Calculated properties

SiF₄ surface species on a TaSi₂(10-12) slab with silicon termination / rev-vdW-DF2 (remark: this method missed its lab check on binding energies) / harmonic ΔG_ads at 200 °C, 10 Pa: 0.85 eV / harmonic ΔG_ads at 300 °C, 10 Pa: 1.06 eV / harmonic ΔG_ads at 400 °C, 10 Pa: 1.26 eV
Al(C₂H₅)Cl₂ surface species on an Al₃Ta(110) slab with aluminum termination / r2SCAN+rVV10//rev-vdW-DF2 (remark: the same calculation in rev-vdW-DF2 missed its lab check on binding energies) / harmonic ΔG_ads at 200 °C, 10 Pa: -0.83 eV / harmonic ΔG_ads at 300 °C, 10 Pa: -0.55 eV / harmonic ΔG_ads at 400 °C, 10 Pa: -0.28 eV